DFT results

crystal; symmetry; functional; result
NbFe2In; Fm-3m; MACE-MPA-0 (machine-learned potential); "G_VRH 79.82 GPa; Young's modulus (Voigt–Reuss–Hill average) 204.3 GPa; c11 228.8 GPa; c12 117.7 GPa; c44 101.8 GPa; Poisson's ratio (Voigt–Reuss–Hill average) 0.280"
BeCd4Se3Te2; Imm2; MACE-MPA-0 (machine-learned potential); "G_VRH 15.61 GPa; Young's modulus (Voigt–Reuss–Hill average) 41.79 GPa; Poisson's ratio (Voigt–Reuss–Hill average) 0.339; isotropic aggregate VP 3.471 km/s; polycrystalline transverse sound velocity 1.713 km/s; Debye temperature from elastic constants 184.9 K"
monoclinic BaSbAsBi; Cm; PET-OMat-S (machine-learned potential); "G_VRH 8.56 GPa; Young's modulus (Voigt–Reuss–Hill average) 23.08 GPa; ω_max(Γ) of the simulation cell 182.2 1/cm; BaAs₂Bi–BaSb₂Bi mixing energy (C2/m endmembers as reference) 7.514 meV atom⁻¹; Poisson's ratio (Voigt–Reuss–Hill average) 0.348; isotropic aggregate VP 2.398 km/s"
orthorhombic Hg₄MgS₄Te; Imm2; PBEsol; "G_VRH 13.57 GPa; Young's modulus (Voigt–Reuss–Hill average) 37.59 GPa; Poisson's ratio (Voigt–Reuss–Hill average) 0.386; isotropic aggregate VP 3.269 km/s; polycrystalline transverse sound velocity 1.411 km/s; Debye temperature from elastic constants 159.4 K"